Computed values

[optB88-vdW//rev-vdW-DF2] dissociation of cyclo[C(CH₂)CHCHCHCH]* into cyclo[C(CH)CHCHCHCH]* and H* on the Si-terminated PtSi(011) surface (axes b < a < c) (remark: not checked against measurements): reaction energy with each species adsorbed separately = 0.57 eV